{"compound": "hydroxylated monoclinic HfO2(-111), with 2.3 terminal OH and 2.3 bridging OH per nm²", "system": "surface Hf atom (bonded to 6 O and H, and to C of the adsorbate; 1.8 Å below the adsorbate-free surface's top heavy atom) beside the adsorbed product of the step O-H* + Hf(MeCp)2Me(OMe) → O-Hf(MeCp)Me(OMe)* + MeCpH, coverage 0.76 per nm²", "method": "PBEsol ΔSCF on r2SCAN+rVV10 geometries", "remark": "its lab check passed, but had no case like this; the product may have lower forms; less sure for a transition metal in a compound", "hafnium 4f7/2 core-electron binding energy shift (ΔCEBE) from the same level in the substrate [eV]": 0.12}